Simulation summary

Nb3CsO2N4 (Immm, #71) by r2SCAN+rVV10 => theoretical density 5.20 g/cm3, energy relative to the most stable decomposition products 34 meV atom⁻¹, cohesion energy 6.24 eV/atom
InMnOF3 (Amm2, #38) by r2SCAN+U => theoretical density 4.98 g/cm3, energy relative to the most stable decomposition products 67 meV atom⁻¹
AlPt2Ca2H2 (C2/c, #15), ISPIN = 1 by r2SCAN => theoretical density 6.35 g/cm3, cohesion energy 4.24 eV/atom, density of states at the Fermi level 0.22 per eV per atom
PdNi (I4_1/amd, #141) by PBE => theoretical density 10.32 g/cm3, energy relative to the most stable decomposition products 40 meV atom⁻¹, cohesion energy 4.19 eV/atom, density of states at the Fermi level 1.71 per eV per atom
SnTiCuS4 (Imma, #74) by PBE => theoretical density 4.26 g/cm3, energy relative to the most stable decomposition products 19 meV atom⁻¹, cohesion energy 4.22 eV/atom, density of states at the Fermi level 0.48 per eV per atom
double perovskite CrFeLa2O6 (R-3, #148) by r2SCAN+U => theoretical density 6.68 g/cm3, energy relative to the most stable decomposition products 10 meV atom⁻¹
AuCsTe (Pmma, #51) by rev-vdW-DF2 => theoretical density 6.43 g/cm3, energy relative to the most stable decomposition products -61 meV atom⁻¹
SnZrY (Pnma, #62), ISPIN = 1 by r2SCAN => theoretical density 6.28 g/cm3, cohesion energy 4.94 eV/atom, density of states at the Fermi level 1.53 per eV per atom
Mn2Na3O5 (P-1, #2) by r2SCAN+U => theoretical density 4.02 g/cm3, energy relative to the most stable decomposition products 31 meV atom⁻¹
Al3Be5B4 (P-43m, #215) by PBE => theoretical density 2.42 g/cm3, cohesion energy 4.52 eV/atom, density of states at the Fermi level 0.13 per eV per atom
Pd3Os3W2 (P-6m2, #187) by r2SCAN => theoretical density 17.69 g/cm3, cohesion energy 6.56 eV/atom, density of states at the Fermi level 0.71 per eV per atom
TlRbTe (P31m, #157) by r2SCAN+rVV10 => theoretical density 5.96 g/cm3, energy relative to the most stable decomposition products 13 meV atom⁻¹, cohesion energy 2.68 eV/atom
NiTeI6 (R3, #146) by r2SCAN+rVV10 => theoretical density 5.33 g/cm3, energy relative to the most stable decomposition products 8 meV atom⁻¹, cohesion energy 2.22 eV/atom
TlCa2Na (Fm-3m, #225) by r2SCAN => theoretical density 4.21 g/cm3, energy relative to the most stable decomposition products 27 meV atom⁻¹, cohesion energy 2.14 eV/atom, density of states at the Fermi level 0.38 per eV per atom
V3OF5 (Pmn2_1, #31) by r2SCAN+U => theoretical density 4.09 g/cm3, energy relative to the most stable decomposition products 8 meV atom⁻¹
IrTa (Pnma, #62) by PBE => theoretical density 18.36 g/cm3, energy relative to the most stable decomposition products 28 meV atom⁻¹, cohesion energy 8.30 eV/atom, density of states at the Fermi level 0.54 per eV per atom
beryllium metaphosphate (BeP2O6) (P4_32_12, #96) by r2SCAN => theoretical density 2.63 g/cm3, energy relative to the most stable decomposition products 19 meV atom⁻¹, cohesion energy 5.55 eV/atom
Np2C (R-3m, #166), ISPIN = 1 by r2SCAN+rVV10 => theoretical density 17.76 g/cm3, cohesion energy 5.78 eV/atom, density of states at the Fermi level 1.218 per eV per atom
SnPt2Si2 (P6_3/mmc, #194) by r2SCAN => theoretical density 10.64 g/cm3, energy relative to the most stable decomposition products -23 meV atom⁻¹, cohesion energy 5.37 eV/atom, density of states at the Fermi level 0.27 per eV per atom
CrRuBr6 (P-62m) by r2SCAN+U+rVV10 => theoretical density 4.82 g/cm3, energy relative to the most stable decomposition products 22 meV atom⁻¹
In2ZnPt2Sr (P6/mmm, #191), ISPIN = 1 by r2SCAN => theoretical density 10.19 g/cm3, cohesion energy 3.92 eV/atom, density of states at the Fermi level 0.30 per eV per atom
PdNa2H6 (Fm-3m, #225) by r2SCAN => theoretical density 2.74 g/cm3, energy relative to the most stable decomposition products 0 meV atom⁻¹, cohesion energy 2.50 eV/atom
OsTaP (Pnma, #62) by r2SCAN => theoretical density 15.70 g/cm3, energy relative to the most stable decomposition products 63 meV atom⁻¹, cohesion energy 7.11 eV/atom, density of states at the Fermi level 0.21 per eV per atom
RaCsI3 (P6_3/mmc, #194) by r2SCAN+rVV10 => theoretical density 5.19 g/cm3, cohesion energy 3.26 eV/atom